Calculated properties

When Sc3As2 (space group Pnma) is calculated with r²SCAN, the permittivity at 633 nm (ε1) is 5.7 and the permittivity at 633 nm (ε2) is 6.2. We ran r²SCAN on SrAuIn2 (space group Cmcm) and found that its permittivity at 633 nm (ε1) is -0.72 and its permittivity at 633 nm (ε2) is 19. We ran r2SCAN+rVV10 on CuNb$_{2}$S$_{6}$ (space group C2/m) and found that its permittivity at 633 nm (ε1) is 11 and its permittivity at 633 nm (ε2) is 8.4. When BaCuBiAs (space group P4/nmm) is calculated with r2SCAN+rVV10, the permittivity at 633 nm (ε1) is 0.63 and the permittivity at 633 nm (ε2) is 2.3. When Ni2Sn5 (space group C2/c) is calculated with r²SCAN, the permittivity at 633 nm (ε1) is -14 and the permittivity at 633 nm (ε2) is 35. We ran r²SCAN on YNi$_{2}$In$_{5}$ (space group Immm) and found that its permittivity at 633 nm (ε1) is -2.1 and its permittivity at 633 nm (ε2) is 26. We ran r2SCAN+rVV10 on In$_{3}$SbS$_{2}$ (space group Pmn2$_{1}$) and found that its permittivity at 633 nm (ε1) is 4.0 and its permittivity at 633 nm (ε2) is 12. We ran r²SCAN on WFe5 (space group P4/mmm) and found that its permittivity at 633 nm (ε1) is -1.2 and its permittivity at 633 nm (ε2) is 23. We ran r²SCAN on Sr$_{4}$CuTi$_{3}$O$_{12}$ (space group Im-3m) and found that its permittivity at 633 nm (ε1) is 4.0 and its permittivity at 633 nm (ε2) is 3.3. When Ni$_{2}$RhGe (space group P4/mmm) is calculated with r²SCAN, the permittivity at 633 nm (ε1) is -3.7 and the permittivity at 633 nm (ε2) is 32. We ran r²SCAN on Sc$_{5}$CS$_{4}$ (space group I4/m) and found that its permittivity at 633 nm (ε1) is 0.85 and its permittivity at 633 nm (ε2) is 2.7. We ran r²SCAN on HfPd (space group Pm-3m) and found that its permittivity at 633 nm (ε1) is -8.9 and its permittivity at 633 nm (ε2) is 8.8. We ran r²SCAN on Mg2Ag6Ga (space group P42/mnm) and found that its permittivity at 633 nm (ε1) is -16 and its permittivity at 633 nm (ε2) is 12. We ran r²SCAN on SrNi$_{5}$Ge$_{3}$ (space group Cmcm) and found that its permittivity at 633 nm (ε1) is -6.5 and its permittivity at 633 nm (ε2) is 17. When SrPt$_{2}$Ga$_{2}$ (space group I4/mmm) is calculated with r²SCAN, the permittivity at 633 nm (ε1) is -12 and the permittivity at 633 nm (ε2) is 12. When Pd$_{5}$Au$_{6}$In (space group Cmmm) is calculated with r²SCAN, the permittivity at 633 nm (ε1) is -7.7 and the permittivity at 633 nm (ε2) is 15. We ran r²SCAN on HfZr$_{3}$N (space group Pm-3m) and found that its permittivity at 633 nm (ε1) is 0.51 and its permittivity at 633 nm (ε2) is 19. When Mg$_{4}$HfAu$_{5}$ (space group P4/mmm) is calculated with r²SCAN, the permittivity at 633 nm (ε1) is -20 and the permittivity at 633 nm (ε2) is 16. We ran r²SCAN on HfRuSi$_{2}$ (space group Immm) and found that its permittivity at 633 nm (ε1) is 5.5 and its permittivity at 633 nm (ε2) is 15. When LaCu$_{4}$AsP$_{2}$ (space group P4/nmm) is calculated with r²SCAN, the permittivity at 633 nm (ε1) is 13 and the permittivity at 633 nm (ε2) is 20. We ran r²SCAN on IrPdZnIn (space group F-43m) and found that its permittivity at 633 nm (ε1) is -3.7 and its permittivity at 633 nm (ε2) is 15. We ran r²SCAN on LaPt$_{2}$Cu (space group R-3m) and found that its permittivity at 633 nm (ε1) is -2.6 and its permittivity at 633 nm (ε2) is 22. When Cu$_{4}$ZnS$_{4}$ (space group I-42m) is calculated with r²SCAN, the permittivity at 633 nm (ε1) is 1.5 and the permittivity at 633 nm (ε2) is 0.31. When PdBiAs$_{2}$ (space group C2/m) is calculated with r²SCAN, the permittivity at 633 nm (ε1) is -3.1 and the permittivity at 633 nm (ε2) is 22. When LaMnCoC$_{2}$ (space group I-4m2) is calculated with r²SCAN, the permittivity at 633 nm (ε1) is 0.43 and the permittivity at 633 nm (ε2) is 18. When AgAu$_{2}$Zn (space group Cmmm) is calculated with r²SCAN, the permittivity at 633 nm (ε1) is -16 and the permittivity at 633 nm (ε2) is 6.7. When Y$_{6}$Ni$_{2}$Cu (space group Immm) is calculated with r²SCAN, the permittivity at 633 nm (ε1) is -4.0 and the permittivity at 633 nm (ε2) is 20. When La$_{8}$NiSn$_{2}$ (space group C2/m) is calculated with r²SCAN, the permittivity at 633 nm (ε1) is -2.0 and the permittivity at 633 nm (ε2) is 21. When La$_{2}$Pt$_{3}$Al$_{5}$ (space group Ibam) is calculated with r²SCAN, the permittivity at 633 nm (ε1) is 0.88 and the permittivity at 633 nm (ε2) is 14. When Ni2TaGa (space group P63/mmc) is calculated with r²SCAN, the permittivity at 633 nm (ε1) is 21 and the permittivity at 633 nm (ε2) is 15. We ran r²SCAN on Sc$_{2}$ZrRu$_{5}$B$_{2}$ (space group P4/mbm) and found that its permittivity at 633 nm (ε1) is 5.7 and its permittivity at 633 nm (ε2) is 14. We ran r²SCAN on V (space group P6$_{3}$/mmc) and found that its permittivity at 633 nm (ε1) is -7.9 and its permittivity at 633 nm (ε2) is 39.